Computed values

Within r²SCAN, CaMn2B6 (Immm, orthorhombic) is found to have an orbital-resolved DOS at EF for Ca 3d (eV⁻¹ per Ca atom) of 0.12, an orbital-resolved DOS at EF for Mn 3d (eV⁻¹ per Mn atom) of 0.56 and an orbital-resolved DOS at EF for B 2p (eV⁻¹ per B atom) of 0.12. Within r²SCAN, La3AuGa3Ge2 (P-62m, hexagonal) is found to have an avg. Bader charge (La) of 1.40 e, an avg. Bader charge (Au) of -1.24 e, an avg. Bader charge (Ga) of -0.15 e and an avg. Bader charge (Ge) of -1.26 e. Within r²SCAN, K2Li2TiS4 (P42/mcm) is found to have a magnitude of CQ(Li) of 0.049 MHz, a highest pure quadrupole resonance frequency of lithium of 0.026 MHz, a principal component of the electric field gradient at the titanium site of 0.008 ×10²¹ V/m², an asymmetry parameter η of the Ti EFG tensor of 0.00, a magnitude of CQ(Ti) of 0.049 MHz and a highest pure quadrupole resonance frequency of titanium of 0.011 MHz. Within r²SCAN, YCo3Si7 (R-3c) is found to have a NN Co–Si separation of 2.30 Å and a NN Y–Co separation of 2.94 Å. Within r²SCAN, Ba3Fe2O5Te (P4/mmm) is found to have a modulus of the Fe atomic spin moment with SO coupling of 3.58 μB. Within r2SCAN+rVV10, Rb2NaNpS4 (P2/m, monoclinic) is found to have a magnetic moment per atom of 0.00 Bohr magnetons per atom. Within r²SCAN, La3PdIn5 (P-62m, hexagonal) is found to have a perceptual lightness L* of 80, an a* value of 2, a CIELAB yellow-blue coordinate b* of 2 and a CIELAB chroma C* of 3. KFeP (P4/nmm, tetragonal) was studied in r2SCAN+rVV10, where its formation enthalpy equals -0.43 eV per atom. C23H32N4 (P1, triclinic) was studied in r2SCAN+rVV10, where its hydrostatic pressure coefficient of the energy gap equals -53.4 meV/GPa, its theoretical ∂Eg/∂(ln V) equals 0.50 eV, its theoretical change in the smallest direct energy gap per unit volumetric strain equals 0.54 eV and its B equals 9.4 GPa. FeAuSb4 (P2/m) was studied in r²SCAN, where its second-order elastic constant C11 equals 113 GPa, its second-order elastic constant C12 equals 71.8 GPa, its second-order elastic constant C13 equals 50.5 GPa, its second-order elastic constant C22 equals 102 GPa, its second-order elastic constant C23 equals 31.5 GPa and its second-order elastic constant C33 equals 168 GPa. Within r²SCAN, Pb (Fm-3m, cubic) is found to have an abs. cross section per particle volume (small sphere in water, 400–700 nm) of 8.8 μm²/μm³ and an abs. cross section per particle volume (small sphere in water, 700–1350 nm) of 3.9 μm²/μm³. Cu4AgAu3 (I4/mmm, tetragonal) was studied in r²SCAN (remark: metallic, and in good metals electrons carry most of the heat), where its B/G ratio equals 4.58, its compressional wave velocity equals 3.76 km s⁻¹, its vt equals 1.55 km s⁻¹, its Debye velocity equals 1.75 km s⁻¹, its characteristic Debye temperature Θ equals 214 K and its lower limit of lattice thermal conductivity equals 0.64 W/mK.